Relaxed structures from a DFT study of the recoil ejection of Ni from the surface of bare Ni(111)

They can include metastable forms, forms that only their symmetry keeps from distorting, and reference structures, such as a clean host or a free molecule. Many lattices were held, and may come from another functional. Learned potentials proposed many of the starting structures, and made any amorphous part.

A slab (60 Ni atoms, net moment 45.4 μB), relaxed in r2SCAN with the first 24 atoms held:
60
Lattice="8.488 0 0 -4.244 7.3509 0 0 0 22" pbc="T T F"
Ni 2.829 0 2
Ni 7.073 0 2
Ni 0.707 1.225 2
Ni 4.951 1.225 2
Ni -1.415 2.45 2
Ni 2.829 2.45 2
Ni 0.707 3.675 2
Ni 4.951 3.675 2
Ni -1.415 4.901 2
Ni 2.829 4.901 2
Ni -3.537 6.126 2
Ni 0.707 6.126 2
Ni 1.415 0 4.001
Ni 5.659 0 4.001
Ni -0.707 1.225 4.001
Ni 3.537 1.225 4.001
Ni 1.415 2.45 4.001
Ni 5.659 2.45 4.001
Ni -0.707 3.675 4.001
Ni 3.537 3.675 4.001
Ni -2.829 4.901 4.001
Ni 1.415 4.901 4.001
Ni -0.707 6.126 4.001
Ni 3.537 6.126 4.001
Ni 2.121 1.223 6.008
Ni 6.365 1.223 6.009
Ni -0.001 2.448 6.008
Ni 4.243 2.449 6.008
Ni 2.121 3.674 6.009
Ni 6.365 3.674 6.008
Ni 0 4.899 6.008
Ni 4.243 4.899 6.008
Ni -2.123 6.124 6.008
Ni 2.121 6.124 6.009
Ni -0.001 7.349 6.008
Ni 4.243 7.349 6.008
Ni 0.705 1.221 8.024
Ni 4.948 1.221 8.025
Ni 2.828 2.445 8.025
Ni 7.072 2.446 8.024
Ni 0.704 3.671 8.025
Ni 4.949 3.671 8.025
Ni -1.416 4.896 8.025
Ni 2.827 4.897 8.025
Ni 0.704 6.12 8.025
Ni 4.948 6.121 8.025
Ni -1.418 7.346 8.025
Ni 2.828 7.347 8.024
Ni 3.536 1.223 10.011
Ni 7.779 1.225 10.012
Ni 1.414 2.448 10.013
Ni 5.658 2.45 10.012
Ni -0.707 3.675 10.012
Ni 3.536 3.674 10.012
Ni 1.415 4.899 10.011
Ni 5.658 4.898 10.013
Ni -0.707 6.124 10.013
Ni 3.535 6.125 10.012
Ni -2.831 7.349 10.011
Ni 1.413 7.349 10.012
